Compound; Space group; Case; Method; Largest principal value of the lattice thermal conductivity tensor at 300 K (HSE06, phonon BTE) [W m-1 K-1]; Mean lattice contribution to the thermal conductivity at 300 K with all elements monoisotopic (Boltzmann equation, HSE06) [W m-1 K-1]; Fractional four-phonon scattering rate Γ4/Γ_tot of heat-carrying phonons at 300 K from the HSE06 Boltzmann transport equation (BTE) [%]; Thermal-conductivity-weighted median phonon mean free path at 300 K from HSE06 BTE calculations [nm]; κph(300 K) along a from HSE06 Boltzmann transport calculations [W m-1 K-1]; κL along b at 300 K (BTE, HSE06) [W m-1 K-1]
γ-WO3; -; temperature: 300; HSE06; 13.54; 9.16; 10.1; 8.1; 13.54; 5.93
Ag2In2TeS3; C2, no. 5; temperature: 300; HSE06; 1.39; 1.24; 25.8; 60.9; 1.36; 1.08